First-principles data

At the HSE06-D3(BJ)//r2SCAN+rVV10 level, the reaction O-[C4H12NSi]* + Ru(dmpd)2 → O-Ru(dmpd)* + [C4H12NSi]dmpd (Ru(dmpd)2 = bis(2,4-dimethylpentadienyl)ruthenium) at a full inhibitor layer of bis(dimethylamino)dimethylsilane (bound by SiMe2(NMe2)2 + H* → SiC4H12N* + C2H7N; 2.1 per nm²) on a-SiO$_{2}$ with a surface OH coverage of 4.1 per nm² (cell footprint 1.45 nm²) (remark: not checked against measurements; a higher saddle may lie on the way; a spectator ligand has slipped on or left its metal; one patch of a glass that a learned potential made; the slab has a lower form) shows a transition-state energy (relative to the separated reactants) of 4.04 eV and an activation barrier (from the adsorbed state) of 4.96 eV.